a-InGaZnO4 (cooling rate 3 K/ps), Zn atom (bonded to 4 O; 3.99 Å from the defect) at an O vacancy (charge +2; the missing O was bonded to 2 In and 2 Ga; nearest metals Ga at 2.0 Å, Ga at 2.3 Å, In at 2.5 Å, In at 2.5 Å and Ga at 3.0 Å) by LAK on r²SCAN geometries (remark: such values missed their lab check; a learned potential made the glass) -> nuclear quadrupole coupling constant C_Q of ⁶⁷Zn -15.2 MHz
reaction cyclo[C(CH2CH3)CHCH(O)CHCHCH]* → PhEt* + O* on Mo(111), PhEt: ethylbenzene by harmonic transition-state theory on r²SCAN+rVV10//rev-vdW-DF2 (remark: the same calculation in rev-vdW-DF2 missed its lab check on barriers) -> lg(k_fwd/s⁻¹) at 200 °C 9.7, lg(k_fwd/s⁻¹) at 300 °C 10.3, lg(k_fwd/s⁻¹) at 400 °C 10.8, log10 of the reverse rate constant in s⁻¹ at 300 °C, per site at unit coverages -0.6